DFT results

Within r²SCAN, TiO2-II (Pbcn) (+1.2% uniaxial strain along [010]) is found to have a lowest optical phonon at the zone centre (negative if imaginary) of 146.1 cm⁻¹, a mean electronic relative permittivity of 6.657 and a long-wavelength refractive index (mean over directions) of 2.580. Experimentally, unstrained TiO2 (phase not stated) has a refractive index of 2.7. Experimentally, unstrained TiO2 (rutile, P42/mnm) has an electronic permittivity of 7.37 (weighted mean over directions). Within rVV10, Y2OS2 (Cmc2_1, no. 36) is found to have a lowest optical phonon at the zone centre (negative if imaginary) of 102.9 cm⁻¹.